Simulation summary

HSE06 (CP2K, on relaxed structures, force limit: 0.15, mesh: 1, spin orbit: False) gives the Ga jump along Si(0)–Si(III)–O in Si(110)/SiO2 interface model A (entry 34, d(Si–Si) = 2.42 Å, ∠Si–O–Si = 143°) an E_mig of 1.74 eV.

the mean of r2SCAN and BEEF-vdW predicts that O* on +4%-strained Os_ML/Au/Os(0001) has an energy of adsorption of oxygen at 1/4 ML surface coverage of -3.41 eV, a Δφ(θ = 1/4 ML) of -0.20 eV and an energy to exchange the top two layers with adsorbed oxygen of -0.24 eV per atom.